DFT results

HSE06 (relaxed in HSE06) predicts that an O vacancy with two H inside, in amorphous InGaO (cation ratio In:Ga = 2:1) (averaged over sites) (remark: a learned potential made the glass; not checked against measurements; in r2SCAN it would probably ionise first at most sites) has a minimum one-step diffusion barrier for H hopping between metal neighbors in the 0 charge state of 0.93 eV.
DD-PBE0 gives low-density a-InGaZnO₄ (4.75 g/cm³) with interstitial H (averaged over sites) (remark: a learned potential made the glass; not checked against measurements) a lowest one-hop O–O proton transfer barrier, q = +1 of 0.81 eV.